HSE06 ΔSCF on r2SCAN+rVV10 geometries predicts that an O atom (in C4H10AlO; bonded to C and Al; accepting an H bond from O) of the adsorbed product of the step O-H* + AlMe2(OiPr) → O-AlMe(OiPr)* + CH4 on (101)-oriented α-cristobalite SiO2 with a single-silanol surface concentration of 4.9 × 10¹⁴ cm⁻² (coverage = 0.61/nm2) (remark: not checked against measurements; the product may have lower forms) has a chemical shift ΔEb of the O 1s photoelectron line, taking O attached to C and Al in gas-phase AlMe₂(OiPr) as zero of -0.05 eV. PBEsol ΔSCF on r2SCAN+rVV10 geometries predicts that an O atom (in C6H15O3Si; bonded to C and Si) of the adsorbed product of the step O-H* + Si(OEt)4 → O-Si(OEt)3* + EtOH on OH-terminated amorphous InGaZnO4 (6.9 OH nm⁻²) (coverage = 0.86/nm2) (remark: not checked against measurements; one small patch, and a learned potential made the glass; the surface is metastable, as it has a lower form; the product may have lower forms) has an O 1s binding energy shift vs. O bound to C and Si in gaseous Si(OEt)4 of -0.80 eV.